amorphous SiO2 with 4.1 OH per nm², C atom (in C4H12N, which has no bond to the surface; bonded to 3 H and C; 2.6 Å above the adsorbate-free surface's top heavy atom) of reacted HNEt2 (turned into C4H12N (with H from the slab, with no bond to the surface)), coverage 0.69 per nm² / PBEsol ΔSCF on r2SCAN+rVV10 geometries (remark: not checked against measurements; one small patch, and a learned potential made the glass; the surface is metastable, as it has a lower form; other products may be lower) / core-level C 1s binding-energy shift (relative to C bonded to 3 H and C in gaseous HNEt2) 0.70 eV